Computed values

the reaction CH3CH(CH3)OH* → CH3CH(CH3)O* + H* on Al-terminated γ-TiAl(110) by rev-vdW-DF2 (remark: not checked against measurements) → ΔE of reaction with adsorbates at infinite separation -1.22 eV
the reaction Ru(cymene)* + O* → Ru* + cyclo[C(CH(CH3)2)CHCHC(CH3)(O)CHCH]* on Ru(10-11), cymene: p-cymene by optB88-vdW//rev-vdW-DF2 (remark: this method puts whole depositions too far uphill) → ΔE of reaction with adsorbates at infinite separation 0.99 eV
surface step HCOOH* + Cl* → HCOO* + HCl* on the (0001) face of cobalt by optB88-vdW//rev-vdW-DF2 (remark: not checked against measurements) → ΔE of reaction with adsorbates at infinite separation 0.91 eV
reaction Ta(HBr)N* → TaN* + HBr* on N-terminated ε-TaN(10-11) by RPBE//rev-vdW-DF2 (remark: this method puts whole depositions too far uphill) → ΔE of reaction with adsorbates at infinite separation -0.11 eV
CH$_{3}$CH$_{2}$CH$_{2}$(ads) → CH$_{3}$CHCH$_{2}$(ads) + H(ads) on NiAl(110) with mixed Al/Ni termination by optB88-vdW//rev-vdW-DF2 (remark: not checked against measurements) → ΔE of reaction with adsorbates at infinite separation 0.13 eV
the reaction Al(N(CH3)2)3Br* → Al(N(CH3)2)2Br* + N(CH3)2* on Al-terminated Al3Ta(110) by optB88-vdW//rev-vdW-DF2 (remark: this method puts whole depositions too far uphill) → ΔE of reaction with adsorbates at infinite separation -0.97 eV
conversion of adsorbed Al(C$_{2}$H$_{5}$)$_{2}$ and adsorbed RhCl(CO)$_{2}$ into adsorbed Al(C$_{2}$H$_{5}$)$_{2}$Cl and adsorbed Rh(CO)$_{2}$ on Al/Rh-terminated RhAl(110) by rev-vdW-DF2 (remark: this method puts whole depositions too far uphill) → ΔE of reaction with adsorbates at infinite separation -0.80 eV
reaction Cu(dmap)2* + O* → Cu(CH3N(CH3)CH2C(CH3)O)(dmap)* + OH* on Cu(111), dmap: 1-dimethylamino-2-propoxide by rev-vdW-DF2 (remark: this method puts whole depositions too far uphill) → ΔE of reaction with adsorbates at infinite separation -0.42 eV
a-Si$_{3}$N$_{4}$ with an areal density of 4.3 per nm² for NH$_{2}$ and 4.3 per nm² for NH, reaction Mo(C6H6)2 → Mo(C6H6)* + C6H6 at a full inhibitor layer of acetic acid (bound by AcOH + NH2* → C2H3O2* + NH3; 4.3 per nm²), less one molecule per cell,, surface cell area 1.16 nm² by HSE06-D3(BJ)//r2SCAN+rVV10 (remark: not checked against measurements; a structure isn't fully relaxed; its edge-sharing tetrahedra may be unusually reactive; one patch of a glass that a learned potential made; the slab has a lower form) → energy of the adsorbed products relative to the separated reactants 0.66 eV, ΔE, separated reactants → separated products 1.17 eV
the reaction Ir(CH2CHCH2)(CO)3* → Ir(CH2CHCH2)(CO)2* + CO* on Si-terminated IrSi(011) (axes b < a < c) by r2SCAN+rVV10//rev-vdW-DF2 (remark: this method puts whole depositions too far uphill) → ΔE of reaction with adsorbates at infinite separation -0.59 eV
elementary step Co(PF$_{3}$)* → Co* + PF$_{3}$* on the Si-terminated CoSi$_{2}$(111) slab by RPBE//rev-vdW-DF2 (remark: this method puts whole depositions too far uphill) → ΔE of reaction with adsorbates at infinite separation 0.66 eV
surface reaction RhCl(CO)_ads → RhCl_ads + CO_ads on Rh(111) with an I precoverage of 4.0 × 10¹⁴ atoms/cm², supercell area of 1.01 nm² by rev-vdW-DF2 (remark: this method puts whole depositions too far uphill) → ΔE of reaction with adsorbates at infinite separation 0.14 eV
α-cristobalite SiO$_{2}$(101) with a single-silanol density of 4.9 nm⁻², reaction O-AlBr2* + H → O-AlBr* + HBr (ligand's removal by a hydrogen atom; following O-H* + AlBr3 → O-AlBr2* + HBr; the grafted Al is bonded to one O and one OH of the surface), cell area 1.63 nm² by RPBE//r2SCAN+rVV10 (remark: not checked against measurements) → E(separated products) − E(separated reactants) 0.44 eV, E(adsorbed products before desorption) − E(separated reactants) 0.44 eV, desorption energy of the gaseous byproduct 0.00 eV
surface reaction SiCl$_{2}$N(CH$_{3}$)$_{2}$(a) → N(CH$_{3}$)$_{2}$(a) + SiCl$_{2}$(a) over Ni-terminated Ni$_{2}$Si(100) (δ phase, axes b < a < c) by RPBE//rev-vdW-DF2 (remark: not checked against measurements) → ΔE of reaction with adsorbates at infinite separation 0.50 eV
HfAl$_{2}$O$_{5}$ (amorphous), reaction Hf-O + HF → Hf-F + H-O of one molecule with one Hf-O bond, one representative bond of length 2.23 Å between the attacked Hf (bound to 5 O) and the departing O (bound to 1 Al and 2 Hf, at 100° and 140° to the bond) by rev-vdW-DF2 on r2SCAN+rVV10 geometries (remark: the same calculation in r2SCAN+rVV10 missed its lab check on reaction energies; a learned potential made the glass; other bonds change too; the search is unsure in glasses with a metal; the molecule falls apart with no barrier) → reaction energy relative to the gas-phase molecule and the pristine glass (negative = exothermic) 0.44 eV
SiCl$_{3}$CH$_{3}$* → CH$_{3}$* + SiCl$_{3}$* on Si-terminated tetragonal WSi$_{2}$(112) by rev-vdW-DF2 (remark: not checked against measurements) → ΔE of reaction with adsorbates at infinite separation -1.17 eV
OH-terminated amorphous HfO$_{2}$ (6.7 OH nm⁻²), reaction [C6H5N]H* + Hf(OtBu)4 → [C6H5N]Hf(OtBu)3* + tBuOH (Hf(OtBu)4 = tetrakis(tert-butoxo)hafnium) at a full inhibitor layer of aniline (bound by aniline + OH* → C6H6N* + H2O; 4.2 per nm²), surface cell area 1.19 nm² by optB88-vdW//r2SCAN+rVV10 (remark: not checked against measurements; one patch of a glass that a learned potential made) → ΔE, separated reactants → separated products 2.09 eV
clean Mo(110), reaction [C4H9S]* + MoOF4 → F* + [C4H9S]MoOF3* at a full inhibitor layer of butanethiol (bound by BuSH → C4H9S* + ½ H2; 5.9 per nm²), surface cell area 1.54 nm² by r2SCAN+rVV10 (remark: not checked against measurements) → energy of the adsorbed products relative to the separated reactants -0.89 eV, ΔE, separated reactants → separated products 1.95 eV
clean Si(001)-(2×1), reaction AsH2C(CH3)3(g) → AsHC(CH3)3* + H* (dissociative adsorption) at neighbouring atoms of two dimers in one row (bare Si and bare Si), 2.36 nm² supercell by RPBE//r2SCAN+rVV10 (remark: not checked against measurements; the path was followed in a higher electronic state) → ΔE$_{rxn}$ from the separated reactants to the product -1.28 eV
the reaction Mo((CH3)3CN)2* → Mo((CH3)3CN)* + (CH3)3CN* on Si-terminated hexagonal MoSi2(10-11) by RPBE//rev-vdW-DF2 (remark: this method puts whole depositions too far uphill) → ΔE of reaction with adsorbates at infinite separation -0.45 eV
C$_{2}$H$_{5}$(ads) → C$_{2}$H$_{4}$(ads) + H(ads) on NiSi(111) with mixed Ni/Si termination by RPBE//rev-vdW-DF2 (remark: not checked against measurements) → ΔE of reaction with adsorbates at infinite separation -0.04 eV
bare W(110), reaction Hf(MeCp)2Me(OMe) → C14H19HfO* + H* (by C-H scission; Hf(MeCp)2Me(OMe) = methoxo(methyl)bis(methylcyclopentadienyl)hafnium) at a full inhibitor layer of acetylacetone (enol) (bound by Hacac → C5H7O2* + ½ H2; 2.7 per nm²), 1.48 nm² cell by r2SCAN+rVV10 (remark: not checked against measurements) → energy of the adsorbed products relative to the separated reactants 0.06 eV
the reaction CH2C(CH)CH2* → CH2C(C)CH2* + H* on Al-terminated RuAl(100) by optB88-vdW//rev-vdW-DF2 (remark: not checked against measurements) → ΔE of reaction with adsorbates at infinite separation 0.44 eV
the reaction CF2CCHC(CF2)OH* → CF2CCHC(CF2)O* + H* on Al-terminated θ-CuAl2(001) by rev-vdW-DF2 (remark: not checked against measurements) → ΔE of reaction with adsorbates at infinite separation -0.78 eV
Al(CH$_{3}$)ClF(ads) → AlClF(ads) + CH$_{3}$(ads) on Al$_{3}$Ti(110) with Al termination by r2SCAN+rVV10//rev-vdW-DF2 (remark: this method puts whole depositions too far uphill) → ΔE of reaction with adsorbates at infinite separation 0.50 eV
amorphous phosphosilicate with a 1:8 phosphorus-to-silicon atom ratio (represented by Si$_{32}$P$_{4}$O$_{74}$), reaction Si-O + NH3 → Si-NH2 + H-O of one molecule with one Si-O bond, scission of a representative 1.62 Å bond, with 4 O around the attacked silicon and 2 Si subtending 131° at the leaving oxygen by r2SCAN+rVV10 (remark: this method missed its lab check on reaction energies; the glass is a bond-switching model) → reaction energy relative to the gas-phase molecule and the pristine glass (negative = exothermic) 0.92 eV
amorphous InGaZnO4 with 6.9 OH per nm², reaction O-H* + HfCl4 → O-HfCl3* + HCl, 1.16 nm² cell by optB88-vdW//r2SCAN+rVV10 (remark: not checked against measurements; one patch of a glass that a learned potential made; the slab has a lower form) → energy of the adsorbed products relative to the separated reactants -1.82 eV, ΔE, separated reactants → separated products -1.34 eV, desorption energy E$_{des}$ of the gas-phase product 0.49 eV
SiH$_{2}$SiH$_{2}$(ads) → 2 SiH$_{2}$(ads) on PtSi(011) (Si termination, cell axes b < a < c) by rev-vdW-DF2 (remark: not checked against measurements) → ΔE of reaction with adsorbates at infinite separation 0.44 eV
the reaction Mo((CH3)3CNH)(NH3)* → Mo(NH3)* + (CH3)3CNH* on Mo/N-terminated β-Mo2N(001) by r2SCAN+rVV10//rev-vdW-DF2 (remark: this method puts whole depositions too far uphill) → ΔE of reaction with adsorbates at infinite separation 0.28 eV
the reaction SiH2I* → SiHI* + H* on Si/Ti-terminated C54-TiSi2(131) (axes a < b < c) by optB88-vdW//rev-vdW-DF2 (remark: not checked against measurements) → ΔE of reaction with adsorbates at infinite separation -0.14 eV
surface reaction Ti(NH)Br$_{2}$(ads) → Ti(HBr)NBr(ads) on TiN(100) with N/Ti termination by RPBE//rev-vdW-DF2 (remark: this method puts whole depositions too far uphill) → ΔE of reaction with adsorbates at infinite separation 2.67 eV
the reaction Al(acac)Cl2* → AlCl2* + acac* on Al/Sc-terminated Al3Sc(111), acac: acetylacetonate by optB88-vdW//rev-vdW-DF2 (remark: this method puts whole depositions too far uphill) → ΔE of reaction with adsorbates at infinite separation 0.48 eV